CdSe in C2; HSE03 (remark: doubtful); calculated VBM–CBM gap 0.8 eV [lab value: CdSe (wurtzite, P63mc): band gap 1.73 eV (at Γ)]